First-principles data

formula; space group; method; total energy with respect to the P3m1-ordered phase [meV atom⁻¹]
ordered Ga₀.₅In₀.₅N; Cm, #8; GFN1-xTB (tight binding); -9.242